Calculated properties

monoclinic copper magnesium indium sulfide (Cu₂MgIn₂S₅) (Cm), temperature: 600, bands: hse06, doping: 19; Boltzmann transport at a constant relaxation time (r2SCAN's bands fitted to HSE06's, with spin-orbit coupling); Seebeck coefficient at 600 K and an electron concentration of 10¹⁹ cm⁻³ in the constant relaxation time approximation -187 μV K⁻¹; conductivity mass of electrons (n = 10¹⁹ cm⁻³, T = 600 K) 0.23 mₑ; complexity factor at 600 K under 10¹⁹ cm⁻³ electron doping 0.8; power factor S²σ at optimal electron doping at 600 K for a relaxation time of 10 fs 4.6 μW/(cm K²); n-type PF_max (best axis, 600 K, τ = 10 fs) 5.0 μW/(cm K²); ratio of the maximum n-type power factor along the best axis to the worst-axis power factor at the same carrier concentration and 600 K 1.2
chalcopyrite CuGaTe₂ (I4̄2d), temperature: 600, bands: hse06, doping: 19; Boltzmann transport at a constant relaxation time (r2SCAN's bands fitted to HSE06's, with spin-orbit coupling); Seebeck coefficient at 600 K and an electron concentration of 10¹⁹ cm⁻³ in the constant relaxation time approximation -323 μV K⁻¹; conductivity mass of electrons (n = 10¹⁹ cm⁻³, T = 600 K) 0.27 mₑ; complexity factor at 600 K under 10¹⁹ cm⁻³ electron doping 3.5; power factor S²σ at optimal electron doping at 600 K for a relaxation time of 10 fs 42.1 μW/(cm K²); n-type PF_max (best axis, 600 K, τ = 10 fs) 47.5 μW/(cm K²); ratio of the maximum n-type power factor along the best axis to the worst-axis power factor at the same carrier concentration and 600 K 1.5
orthorhombic iron silicide (FeSi₂) (Cmce), temperature: 600, doping: 19; a constant relaxation time in r2SCAN with spin-orbit coupling; Seebeck coefficient at 600 K and an electron concentration of 10¹⁹ cm⁻³ in the constant relaxation time approximation -620 μV K⁻¹; p-type Seebeck coefficient S (10¹⁹ cm⁻³, 600 K, CRTA) 431 μV K⁻¹